DFT results

When the Al3Be3Dy4As9 (30-31) surface (space group P-3m1) is calculated with r2SCAN, the surface energy γ is 0.6 J/m2.
When Co2FeAs3 (space group Pnma) is calculated with r2SCAN, the G-modulus is 86 GPa and the elastic modulus is 212 GPa.
We ran r2SCAN on Al3Ag2Ba (space group P6/mmm) and found that its average volume per atom is 21 Å³/atom.
When Zr2Cu3N2S3 (space group R3m) is calculated with r2SCAN, the G-modulus is 40 GPa and the elastic modulus is 108 GPa.
We ran r2SCAN on SnSbF5 (space group Cc) and found that its crystal density is 4.68 g/cm3, its decomposition energy (negative if stable) is 33 meV atom⁻¹ and its cohesion energy is 3.88 eV atom⁻¹.
We ran r2SCAN on the CuGa2O6P (13-1) surface (space group C2/m) and found that its surface energy γ is 0.7 J/m2.
When NiNb2O6 (nickel(II) niobate) (space group P4_2/mnm) is calculated with r2SCAN+U, the formation energy per atom is -2.6 eV atom⁻¹.
When BeNiCoSi (space group P4/nmm) is calculated with r2SCAN, the total magnetic moment per atom is 0.2 Bohr magnetons per atom.
When Tc2NiO8 (space group P-3c1) is calculated with r2SCAN+U, the average volume per atom is 16 Å³/atom.
We ran HSE06 on Sc2Si2O7 (scandium pyrosilicate) (space group P-1) and found that its calculated energy gap is 5.9 eV.
We ran r2SCAN on BiSrSbO6 (space group P312) and found that its G-modulus is 43 GPa and its elastic modulus is 112 GPa.
We ran r2SCAN on the CaSrBaH4Br2 (104) surface (space group P4/nmm) and found that its surface energy γ is 0.4 J/m2.
When H in an interstitial position (H(i)) in Zn2SbI (space group I-42d) is calculated with r2SCAN+rVV10, against HSE06's band edges, the position of the defect's donor level below E_CBM is 1.12 eV, the acceptor level above the VBM is 0.95 eV, the depth of the defect's deepest level from the nearer band edge is 0.95 eV and the H⁺ interstitial formation energy at the valence band edge is 0.70 eV.
We ran r2SCAN on the SnSr3Te4 (01-18) surface (space group R-3m) and found that its surface energy γ is 0.3 J/m2.
When the Pd14MnLiS16 (10-1) surface (space group Cm) is calculated with r2SCAN, the surface energy γ is 0.9 J/m2.
When Cd7PbCl12F6 (space group P312) is calculated with HSE06+D3, the average volume per atom is 22 Å³/atom.